Simulation summary

step in which adsorbed Pt(CH2CHCH2)2 and adsorbed H react to give adsorbed Pt(CH2CHCH2) and adsorbed CH3CHCH2 on Pt(111)
functional: RPBE//rev-vdW-DF2
remark: this method puts whole depositions too far uphill
reaction energy (each species adsorbed separately): -0.37 eV

cleavage of HI* to H* + I* on Rh(111) with a preadsorbed Cl adlayer of areal density 7.0 nm⁻², slab area 1.01 × 10⁻¹⁴ cm² per cell
functional: RPBE//rev-vdW-DF2
remark: not checked against measurements; an adsorbed state may be short-lived
reaction energy (each species adsorbed separately): -0.87 eV

the reaction Ni(CH3NC(CH3)NCH2)(Me-amd)* → Ni(Me-amd)* + CH3NC(CH3)NCH2* on Al-terminated Ni2Al3(10-11), Me-amd: N,N'-dimethylacetamidinate
functional: RPBE//rev-vdW-DF2
remark: this method puts whole depositions too far uphill
reaction energy (each species adsorbed separately): -1.11 eV

the reaction Ni(tmeda)(C2H4)Cl* → Ni(tmeda)Cl* + C2H4* on Al-terminated NiAl(100), tmeda: tetramethylethylenediamine
functional: r2SCAN+rVV10//rev-vdW-DF2
remark: this method puts whole depositions too far uphill; a bond is so stretched that an adsorbate may be little more than its pieces
reaction energy (each species adsorbed separately): -1.93 eV

CHCCH* dissociation into CHC* and CH* on the Hf/N-terminated HfN(100) surface
functional: rev-vdW-DF2
remark: not checked against measurements
reaction energy (each species adsorbed separately): 1.33 eV

BHOC(CH3)(CHC(CH3)(O))* → BH* + acac* on Ir(100), acac: acetylacetonate
functional: optB88-vdW//rev-vdW-DF2
remark: not checked against measurements
reaction energy (each species adsorbed separately): -0.26 eV

the reaction Co(tmeda)Cl2* + SiI3* → Co(tmeda)Cl* + SiClI3* on Co/Si-terminated CoSi2(110), tmeda: tetramethylethylenediamine
functional: optB88-vdW//rev-vdW-DF2
remark: this method puts whole depositions too far uphill
reaction energy (each species adsorbed separately): 0.45 eV

reaction CH3OH* → CH3* + OH* on Ru(10-15) precovered with 1.2 dmbd per nm², 1.69 nm² cell, dmbd: 2,3-dimethylbutadiene
functional: r2SCAN+rVV10//rev-vdW-DF2
remark: not checked against measurements
reaction energy (each species adsorbed separately): -1.65 eV